Simulation summary

Cd4Se3S [Pm-3m], In_Cd center (next to 6 Se), 6.25% In-doped by PBE => DOS within ~0.4 eV of EF 0.083 states/eV per atom
WTaS2Se2 [P3m1], As_S center (next to 3 Ta), substituted fraction x = 1/8 by PBE+D3(BJ) (remark: doubtful: the average over energy may be far from the value at the Fermi level itself, and can even change the other way) => DOS within ~0.4 eV of EF 0.374 states/eV per atom
IrWO4 [I41md], Sb_Ir center, 12.5% Sb-doped by r2SCAN => DOS within ~0.4 eV of EF 0.439 states/eV per atom
Al3Pt2 [P-3m1], Ge_Al center (11-fold site), substituted fraction x = 1/18 by PBEsol => DOS within ~0.4 eV of EF 0.188 states/eV per atom
Hg6ScZr [P-6m2] by PBEsol => DOS within ~0.4 eV of EF 0.514 states/eV per atom
Al4RhIr [I4/mmm] by PBE => DOS within ~0.4 eV of EF 0.363 states/eV per atom
Ru, C_i⁰ center, supercell of 36 atoms by rev-vdW-DF2 => DOS within ~0.4 eV of EF 0.760 states/eV per atom
W4TiHf [F-43m] by PBE => DOS within ~0.4 eV of EF 0.487 states/eV per atom
NbW3Se8 [Pmm2], neutral Se vacancy (site 2 of 4), 24-atom cell by LDA => DOS within ~0.4 eV of EF 0.211 states/eV per atom
Si2GeSn [R3m], Ge_Sn⁰ center, supercell of 52 atoms by LDA => DOS within ~0.4 eV of EF 0.091 states/eV per atom
PtCu4 [R-3m] by LDA => DOS within ~0.4 eV of EF 0.335 states/eV per atom
Ag, Vac_Ag⁰ center, supercell of 27 atoms by PBEsol (remark: doubtful) => DOS within ~0.4 eV of EF 0.337 states/eV per atom
NiAl [C2/m] by WC => DOS within ~0.4 eV of EF 0.433 states/eV per atom
Li9Al4 [P-1], Zn substituting for Al (site 2 of 2), 1 in 8 by PBE => DOS within ~0.4 eV of EF 0.292 states/eV per atom
Si2CGe [P-4m2], P substituting for C, 1 in 8 by GFN1-xTB (tight binding) => DOS within ~0.4 eV of EF 0.078 states/eV per atom
Nb3TaCN3 [P4mm], Ti_Ta center, substituted fraction x = 1/4 by PBE => DOS within ~0.4 eV of EF 0.403 states/eV per atom
NiPdCo [P-3m1] by PBEsol => DOS within ~0.4 eV of EF 1.293 states/eV per atom, spin polarisation in the vicinity of the Fermi level -64.48 %, highest spin moment of any atom 1.784 μ_B
A15 V3Ga [Pm-3n], Zn substituting for Ga, 1 in 8 by PBE (remark: doubtful) => DOS within ~0.4 eV of EF 1.494 states/eV per atom, total magnetic moment per cell 0.002 μ_B
NbScS2Se2 [P3m1], Vac_Sc⁰ center, supercell of 24 atoms by LDA => DOS within ~0.4 eV of EF 0.652 states/eV per atom
TaW2MoS8 [P1] by GFN1-xTB (tight binding) => DOS within ~0.4 eV of EF 0.356 states/eV per atom, Hill shear modulus 34.30 GPa, aggregate Young's modulus Y (VRH) 86.23 GPa, highest Γ-point phonon frequency of the simulation cell 417.3 cm⁻¹, ν_VRH 0.257
ZnAgLi6 [R-3m], Li_Ag⁰ center, supercell of 32 atoms by PBEsol => DOS within ~0.4 eV of EF 0.426 states/eV per atom
monoclinic BiBaO3 [C2/m], Pb_Bi center (site 1 of 2), 25% Pb-doped by PBEsol => DOS within ~0.4 eV of EF 0.114 states/eV per atom
HfTaMoNb2C5 [Imm2] by PBE => DOS within ~0.4 eV of EF 0.380 states/eV per atom
Al8Cu2PtRu [C222] by rSCAN => DOS within ~0.4 eV of EF 0.396 states/eV per atom
Ti2SiGe [C2/m], As_Si center, 25% As-doped by LDA => DOS within ~0.4 eV of EF 0.593 states/eV per atom
GaAlCoZr6 [P-6] by PBE => DOS within ~0.4 eV of EF 1.034 states/eV per atom
Hf2CSn MAX phase [P63/mmc], O substituting for C, 1 in 8 by PBEsol => DOS within ~0.4 eV of EF 0.349 states/eV per atom
TaSiC2 [R3m], Al substituting for Si, 1 in 7 by PBE => DOS within ~0.4 eV of EF 0.333 states/eV per atom
Si5C [P-6m2], Al_Si center (site 3 of 5), substituted fraction x = 1/30 by PBEsol => DOS within ~0.4 eV of EF 0.171 states/eV per atom
ScGeSbTe4 [R3m] by RPBE => DOS within ~0.4 eV of EF 0.130 states/eV per atom
HfSSe [P-6m2], Cl substituting for Se, 1 in 8 by r²SCAN+D3(BJ) (remark: doubtful) => DOS within ~0.4 eV of EF 0.226 states/eV per atom
CsBa2 [P63/mmc] by LDA => DOS within ~0.4 eV of EF 1.472 states/eV per atom